Task: estimate the r2SCAN+rVV10 result for the etch step *GeF2 + *O + HF(g) + HF(g) → *GeF2-F + *O-H + HF(g) (HF splitting its H-F bond over GeF2 and O, with a second HF as the proton's relay) on fluorinated rutile GeO$_{2}$(110) (5.6 nm⁻² terminal F, 5.6 nm⁻² bridging F) (initial Ge coordination: O at 1.84, O at 1.84, O at 1.86, O at 1.86, F at 1.92, F at 1.92 Å, lateral cell area 1.07 nm²) (remark: not checked against measurements; other bonds change too; sensitive to the slab's thickness).
Answer: overall barrier (largest rise from any state to a later one, desorption included) 2.04 eV

Task: estimate the rev-vdW-DF2//r2SCAN+rVV10 result for the ligand transfer F* + TiCl4 → Cl* + TiFCl3, which hands Cl to a top Ga atom (originally bonded to 5 F) on GaF$_{3}$(01$\bar{1}$2), fivefold site (simulation cell with a 2.01 nm² cross-section parallel to the surface) (remark: r2SCAN+rVV10 missed its lab check on barriers; a more strongly bound state lies off this path; no saddle was found; the ligand ends on another atom).
Answer: overall barrier (largest rise from any state to a later one, desorption included) 0.78 eV